{"compound": "Si-C bond oxidation in Si(OSiH₃)(OH)₂-CH₃ (cluster model of a low-k organosilicate) by HO₂⁻, aqueous phase", "system": "3 further explicit waters, etchant at 1 mol/L, multistep oxidation", "method": "ωB97M-V/SMD//B3LYP-D4", "remark": "this method missed its lab check; probably too high, as this functional overestimates saddles with a long O-O bond", "contribution of the gas-phase electronic energy to Δ‡G at T = 25 °C [kJ/mol]": 125.4, "solvation part of ΔG_act (continuum model, T = 25 °C) [kJ/mol]": 0.5, "ΔZPVE term in ΔG‡ (25 °C) [kJ/mol]": -1.7, "ΔH‡_thermal (25 °C, excl. ZPE) [kJ/mol]": -2.7, "entropy term (-TΔS) of the free energy barrier at 25 °C [kJ/mol]": 9.0}
{"compound": "non-crystalline In-Zn oxide of metal composition In:Zn = 1:5", "system": "Zn atom (bonded to 5 O; to 4 O without the defect; 3.31 Å from the defect) at interstitial H (charge -1; as a hydroxyl; nearest metals Zn at 2.5 Å, Zn at 2.6 Å, Zn at 2.6 Å, Zn at 2.7 Å and In at 2.7 Å)", "method": "HSE06 on r²SCAN geometries", "remark": "such values missed their lab check; a learned potential made the glass; it may ionize in a larger cell; metals trap two of the electrons, and in HSE06 such forms are almost never as stable as charge +1; includes a lasting rearrangement of the glass", "zinc-67 quadrupolar coupling C_Q [MHz]": -18.7}
{"compound": "a bilayer of WSSe (S-W-Se from the bottom) on WSSe (Se-W-S from the bottom) in AbA AbA stacking", "system": "under a vertical pressure of 2 GPa, sites lettered from the bottom, anions in capitals", "method": "optB86b-vdW", "remark": "not checked against measurements; sensitive to the choice of valence shells", "stacking energy (enthalpy) relative to AbA BcB [meV per unit cell]": 139.08, "distance from the top atomic plane of the lower layer to the bottom atomic plane of the upper layer [Å]": 3.408}
{"compound": "corundum (Al₂O₃)", "system": "Mg–Ca defect pair (Mg_{Al}–Ca_{Al}), in its lowest form at each charge", "method": "DFT (r2SCAN)", "remark": "the supercell may bias an open shell's anisotropy; not checked against measurements", "min eig(Pij), elastic dipole tensor, q = -1, EF − E_VBM = 0 (positive for expansion) [eV]": 15.9, "middle eigenvalue of the elastic dipole tensor, charge state -1, EF at the valence band maximum (positive for lattice expansion) [eV]": 28.5, "maximum principal elastic dipole, charge -1, EF − E_VBM = 0 (positive for expansion) [eV]": 34.5}
{"compound": "Ru(CO)₄ adsorbed on Ru(0001) with an H precoverage of 9.8 nm⁻²", "system": "1.02 nm² cell", "method": "RPBE//rev-vdW-DF2", "remark": "the same calculation in rev-vdW-DF2 missed its lab check on clean surfaces; a ligand is bound by another atom than usual; it may split as it lands; an adsorbed state may be short-lived", "ΔE_ads relative to the clean surface (positive = weaker adsorption) [eV]": 0.36}
{"compound": "gas-phase oxidative addition Rh(acac)(cod) + CH₃CH₂I -> Rh(C₂H₅)(acac)(cod)I (acac = acetylacetonate, cod = 1,5-cyclooctadiene)", "system": "acac: acetylacetonate, cod: 1,5-cyclooctadiene", "method": "ωB97X-D3(BJ)", "q(Rh) (Hirshfeld, product) [e]": 0.42}
{"compound": "single Ni interstitial in amorphous SiO₂ containing one OH group for every six Si atoms", "system": "charge 0, mean over cells", "method": "DFT (r2SCAN)", "remark": "the glass is a bond-switching model", "Bader charge of Ni in the initial state of the migration [e]": 1.15, "M_tot at the migration IS [μB]": 2, "distance between Ni and the closest neighboring atom in the initial configuration for migration [Å]": 1.61, "E_strain of the glass (initial state of migration) [eV]": 6.34}
{"compound": "m-HfO₂", "system": "Cu–Zr defect pair (Cuᵢ–Zr_{Hf}), charge +2, spin 1/2, about C1 symmetry, nucleus: Hf with 7 O at 2.04 to 2.23 Å and 1 Cu at 2.55 Å, 2.55 Å from the atom with the most spin, the lower in isotropic coupling's size of 2 such", "method": "hybrid DFT (HSE06)", "remark": "hardly checked against measurements for such a metal; the isotropic part lacks core polarization", "A_iso(¹⁷⁷Hf) [MHz]": -5.48, "¹⁷⁷Hf anisotropic hyperfine parameter b (A∥ = a + 2b) [MHz]": -0.31}